Calculated properties

Q: What does r²SCAN give for Ti3Zn2In (Cmmm)?
A: The E_f is -0.3 eV/atom.

Q: What does BLYP give for AgPt5 (C2/m)?
A: The E_f is 0.0 eV/atom.

Q: What does RPA@r²SCAN give for InAlBP3 (Cm)?
A: The E_f is -0.4 eV/atom.

Q: What does vdW-DF2 give for BaSrAu2P2 (P-3m1)?
A: The E_f is -1.0 eV/atom.

Q: What does r²SCAN give for BaCaBiBr (R-3m)?
A: The E_f is -1.7 eV/atom.

Task: estimate the TM result for ZrCuSn (P-6m2).
Answer: E_f -0.5 eV/atom

Task: estimate the SevenNet-0+D3(BJ) (machine-learned potential) result for ordered Ga0.25Al0.75As0.75Sb0.25 (P3m1).
Answer: E_f -0.3 eV/atom

Q: What does SevenNet-l3i5 (machine-learned potential) give for Ca4As2ClBr (P2/m)?
A: The E_f is -1.6 eV/atom.

Task: estimate the PBEsol result for HfPdIn2 (P4/mmm).
Answer: E_f -0.4 eV/atom

Task: estimate the r²SCAN result for MgCd2BeS4 (Pm).
Answer: E_f -1.1 eV/atom

Q: What does PET-OMat-S (machine-learned potential) give for ordered Mg0.625Hg0.375S (P3m1)?
A: The E_f is -0.9 eV/atom.

Task: estimate the SevenNet-l3i5 (machine-learned potential) result for Cd3Zn4O7 (R3m).
Answer: E_f -1.2 eV/atom

Task: estimate the PET-OMAD-S (machine-learned potential) result for Sr2Y2AgAuSe6 (Amm2).
Answer: E_f -1.5 eV/atom

Task: estimate the r²SCAN+D4 result for Mg3SSeTe (Cm) (remark: doubtful: it includes the strain energy of another functional's geometry).
Answer: E_f -1.4 eV/atom

Q: What does AM05 give for zinc silicon arsenide (ZnSiAs2) (Pna2_1) (remark: doubtful: it includes the strain energy of another functional's geometry)?
A: The E_f is -0.2 eV/atom.
In the lab, ZnSiAs2 (I-42d) shows a formation enthalpy of -92.9 kJ/mol.

Q: What does PET-OMAD-S (machine-learned potential) give for BaRu2AsP (I4mm)?
A: The E_f is -0.8 eV/atom.